{"compound": "AgSeO₄", "space_group": "P1̄, no. 2", "system": "in the unit cell of AgSO₄", "method": "AM05", "computed bandgap [eV]": 0.00}
{"compound": "Au₂Al₂Se₃S", "space_group": "P1, no. 1", "method": "WC", "computed bandgap [eV]": 0.66}
{"compound": "CrNi₂Ag intermetallic", "space_group": "P4/mmm, no. 123", "system": "at 5 GPa", "method": "DFT (r2SCAN)", "computed bandgap [eV]": 0.00}
{"compound": "Cu3TaSe2Te2", "space_group": "Cmm2", "method": "r²SCANh", "computed bandgap [eV]": 1.91}